formula & space group & theory & largest paramagnetic-state d-shell local moment at long times [μ_B] & maximum instantaneous local moment of a d shell [μ_B] & QP mass enhancement \\
\hline
Ir$_2$PdGa & P4/mmm & PBEsol+DMFT & 0.041 & 0.847 & 1.020 \\